Calculated properties

Rh3Sn7 in Im-3m by LDA => D(E) averaged from about 0.4 eV below to about 0.4 eV above EF 0.412 states/eV per atom
Al1 Ni4 V1 in C2/m by LDA => D(E) averaged from about 0.4 eV below to about 0.4 eV above EF 0.845 states/eV per atom
C1 In2 Ti4 in I4₁/amd by GGA-PBEsol => D(E) averaged from about 0.4 eV below to about 0.4 eV above EF 0.771 states/eV per atom
PdAu7 in Fm-3m, Ag substituting for Au (next to 12 Au), 14.3% Ag by r²SCAN => D(E) averaged from about 0.4 eV below to about 0.4 eV above EF 0.295 states/eV per atom
Mg14YSn in P-6m2, neutral Mg vacancy (next to 12 Mg), 32-atom cell by rMS-RPBEl => D(E) averaged from about 0.4 eV below to about 0.4 eV above EF 0.529 states/eV per atom
In1 S2 Se2 Ta2 in Cm, neutral Se monovacancy, 35-atom simulation cell by MGGAC => D(E) averaged from about 0.4 eV below to about 0.4 eV above EF 0.402 states/eV per atom
Ba2 Ge1 Pt6 Sn1 in C2/m, neutral Ge antisite on the Pt site (site 2 of 2), 30-atom simulation cell by HSE => D(E) averaged from about 0.4 eV below to about 0.4 eV above EF 0.324 states/eV per atom
Fe1 La1 in R3̄m by HSE => D(E) averaged from about 0.4 eV below to about 0.4 eV above EF 0.806 states/eV per atom, electron spin polarization in an energy window around EF -18.32 %, largest single-site spin moment (m_max) 2.818 Bohr magnetons
B11 TiCu by r2SCAN+rVV10 => D(E) averaged from about 0.4 eV below to about 0.4 eV above EF 0.560 states/eV per atom
Ge1 Mo4 Si2 V1 in C2/c, Zn dopant on a Ge site, site fraction 1/4 by BEEF-vdW => D(E) averaged from about 0.4 eV below to about 0.4 eV above EF 0.627 states/eV per atom
TiAl3-type TaPd₃ by SOGGA11 => D(E) averaged from about 0.4 eV below to about 0.4 eV above EF 0.388 states/eV per atom
N6 Y5 Zr1 in C2/m by LDA => D(E) averaged from about 0.4 eV below to about 0.4 eV above EF 0.129 states/eV per atom
Ta2Co in I4/mcm, In substituting for Ta, 1 in 16 by HSE => D(E) averaged from about 0.4 eV below to about 0.4 eV above EF 0.628 states/eV per atom
BaPdNiGa in R3m, In substituting for Pd, 1 in 8 by GGA-PBEsol => D(E) averaged from about 0.4 eV below to about 0.4 eV above EF 0.578 states/eV per atom
La2 Ni3 Ru1 Si4 in P4̄m2 by GGA-PBEsol => D(E) averaged from about 0.4 eV below to about 0.4 eV above EF 0.505 states/eV per atom
Ag3 Cr1 Se4 in P4̄3m, Cd dopant on an Ag site, site fraction 1/12 by r²SCAN => D(E) averaged from about 0.4 eV below to about 0.4 eV above EF 0.490 states/eV per atom, electron spin polarization in an energy window around EF 36.45 %, total spin moment ms of the cell 5.672 Bohr magnetons, largest single-site spin moment (m_max) 2.251 Bohr magnetons
Ca2 Pd1 Si3 Zn4 in P4̄m2, Sr dopant on a Ca site, site fraction 1/8 by HSE => D(E) averaged from about 0.4 eV below to about 0.4 eV above EF 0.258 states/eV per atom
Ir2 Ta1 Ti5 in P4̄m2, neutral Ti monovacancy (site 2 of 2), 32-atom simulation cell by HSE => D(E) averaged from about 0.4 eV below to about 0.4 eV above EF 0.793 states/eV per atom
Al1 Ru6 Ti5 in Immm by optB88-vdW => D(E) averaged from about 0.4 eV below to about 0.4 eV above EF 0.330 states/eV per atom
Ag2 Al1 Ba1 Se4 in I222, neutral Al monovacancy, 32-atom simulation cell by HSE => D(E) averaged from about 0.4 eV below to about 0.4 eV above EF 0.242 states/eV per atom
As1 Rh1 Sr1 in P6₃/mmc by HISS => D(E) averaged from about 0.4 eV below to about 0.4 eV above EF 0.688 states/eV per atom
trivanadium tetrasulfide in P6₃/m by HSE => D(E) averaged from about 0.4 eV below to about 0.4 eV above EF 0.244 states/eV per atom
ordered Ir₃In₀.₅Al₀.₅ in P4/mmm, neutral Ir antisite on the Al site, 32-atom simulation cell by r²SCAN => D(E) averaged from about 0.4 eV below to about 0.4 eV above EF 0.845 states/eV per atom
In1 Mg2 Pd9 in P4/mmm by r2SCAN-L => D(E) averaged from about 0.4 eV below to about 0.4 eV above EF 0.825 states/eV per atom
Ti2 W5 in R3̄m, Ta dopant on a W site (next to 6 Ti and 8 W), 20% Ta doping by r²SCAN => D(E) averaged from about 0.4 eV below to about 0.4 eV above EF 0.944 states/eV per atom
nickel phosphorus triselenide in C2/m, Ge dopant on a P site, site fraction 1/6 by rVV10 (remark: not the ground state; doubtful: the moment doesn't fit the electron count, so bands are partly filled on this k-mesh) => D(E) averaged from about 0.4 eV below to about 0.4 eV above EF 0.516 states/eV per atom, electron spin polarization in an energy window around EF 10.12 %, total spin moment ms of the cell 8.209 Bohr magnetons, largest single-site spin moment (m_max) 0.879 Bohr magnetons
Ir3 La2 Pt1 Sn4 in P4̄m2 by HSE => D(E) averaged from about 0.4 eV below to about 0.4 eV above EF 0.514 states/eV per atom
Mg6 Sr1 Zn4 in P6̄m2, Ca dopant on a Mg site (12-fold site), site fraction 1/18 by HSE03 => D(E) averaged from about 0.4 eV below to about 0.4 eV above EF 0.368 states/eV per atom
As3 Te1 Y4 in Pmmm, P dopant on a Te site, site fraction 1/4 by LDA => D(E) averaged from about 0.4 eV below to about 0.4 eV above EF 0.210 states/eV per atom
Si1 Ta1 in Pnma by LAK => D(E) averaged from about 0.4 eV below to about 0.4 eV above EF 0.454 states/eV per atom
Sc2Cu3 in I4/mmm by AM05 => D(E) averaged from about 0.4 eV below to about 0.4 eV above EF 0.662 states/eV per atom
Ge6Si5C in Pm, Al substituting for Si (site 2 of 5), 1 in 10 by HSE => D(E) averaged from about 0.4 eV below to about 0.4 eV above EF 0.119 states/eV per atom